rVV10 run on TiSnS3Se (Pm, no. 6), 2 GPa finished: distance from Ti to its farthest first-shell neighbor = 2.652 Å, volume strain εV = -4.944 %
HSE06 run on B2 RuHf (Pm-3m, no. 221) finished: calculated bandgap = 0.00 eV